DFT results

orthorhombic HfTa2C2 (Immm), interstitial oxygen atom (O_i); DFT-r2SCAN; binding energy of a single interstitial O atom: 4.03 eV; relaxation volume Ω_rel of an interstitial oxygen atom: -0.1 Å3; difference in total cell magnetic moment (with minus without one interstitial O atom): 0.00 μB
InGaO2 (R-3m), interstitial O; DFT-r2SCAN; binding energy of a single interstitial O atom: 1.32 eV; relaxation volume Ω_rel of an interstitial oxygen atom: 8.1 Å3; difference in total cell magnetic moment (with minus without one interstitial O atom): 0.00 μB
hexagonal MoRu3 (P-6m2), interstitial oxygen atom (O_i); revTPSS; binding energy of a single interstitial O atom: 0.42 eV; relaxation volume Ω_rel of an interstitial oxygen atom: 7.5 Å3; difference in total cell magnetic moment (with minus without one interstitial O atom): 0.00 μB
cubic Co10GaB3 (Fm-3m), interstitial oxygen atom (O_i); DFT-r2SCAN (remark: with a doubt in its output); binding energy of a single interstitial O atom: 0.78 eV
Cu7Si (Fm-3m), interstitial O; DFT-r2SCAN (remark: sensitive to the k-mesh); binding energy of a single interstitial O atom: 0.58 eV
hexagonal Ta3SiC2 (P63/mmc), interstitial oxygen atom (O_i); DFT-r2SCAN; binding energy of a single interstitial O atom: 2.41 eV; relaxation volume Ω_rel of an interstitial oxygen atom: 6.6 Å3; difference in total cell magnetic moment (with minus without one interstitial O atom): 0.00 μB
orthorhombic NiIr2 (Immm), interstitial oxygen atom (O_i); BEEF-vdW; binding energy of a single interstitial O atom: -1.33 eV; relaxation volume Ω_rel of an interstitial oxygen atom: 8.8 Å3; difference in total cell magnetic moment (with minus without one interstitial O atom): 0.00 μB
tetragonal Nb3B2 (P4/mbm), interstitial oxygen atom (O_i); DFT-r2SCAN; binding energy of a single interstitial O atom: 1.38 eV; relaxation volume Ω_rel of an interstitial oxygen atom: 7.5 Å3; difference in total cell magnetic moment (with minus without one interstitial O atom): 0.00 μB
monoclinic TaMoC (C2/m), interstitial oxygen atom (O_i); DFT (LDA); binding energy of a single interstitial O atom: 2.39 eV; relaxation volume Ω_rel of an interstitial oxygen atom: 8.4 Å3; difference in total cell magnetic moment (with minus without one interstitial O atom): 0.00 μB
hexagonal Hf3ZrN4 (P63/mmc), interstitial oxygen atom (O_i); DFT-r2SCAN; binding energy of a single interstitial O atom: 1.80 eV; relaxation volume Ω_rel of an interstitial oxygen atom: 10.3 Å3; difference in total cell magnetic moment (with minus without one interstitial O atom): 0.00 μB
Nb3SiC (Cmcm), interstitial O; DFT-r2SCAN; binding energy of a single interstitial O atom: 2.02 eV; relaxation volume Ω_rel of an interstitial oxygen atom: 7.8 Å3; difference in total cell magnetic moment (with minus without one interstitial O atom): 0.00 μB
hexagonal Ni5Ge2 (P63cm), interstitial oxygen atom (O_i); DFT-r2SCAN; binding energy of a single interstitial O atom: 0.10 eV; relaxation volume Ω_rel of an interstitial oxygen atom: 11.3 Å3; difference in total cell magnetic moment (with minus without one interstitial O atom): 0.00 μB
Lu4Al2O9 (P21/c), interstitial O; DFT-r2SCAN; binding energy of a single interstitial O atom: -0.67 eV; relaxation volume Ω_rel of an interstitial oxygen atom: 5.7 Å3; difference in total cell magnetic moment (with minus without one interstitial O atom): 0.00 μB
orthorhombic SrRh2B2 (Fddd), interstitial oxygen atom (O_i); DFT-r2SCAN; binding energy of a single interstitial O atom: 2.39 eV; relaxation volume Ω_rel of an interstitial oxygen atom: 8.9 Å3; difference in total cell magnetic moment (with minus without one interstitial O atom): 0.00 μB
orthorhombic Ti2GeSi3 (C2221), interstitial oxygen atom (O_i); DFT-r2SCAN; binding energy of a single interstitial O atom: 1.35 eV; relaxation volume Ω_rel of an interstitial oxygen atom: 10.7 Å3; difference in total cell magnetic moment (with minus without one interstitial O atom): 0.00 μB
Sc5Zr3N8 (R-3m), interstitial O; DFT-r2SCAN; binding energy of a single interstitial O atom: 0.42 eV; relaxation volume Ω_rel of an interstitial oxygen atom: 12.7 Å3; difference in total cell magnetic moment (with minus without one interstitial O atom): 0.00 μB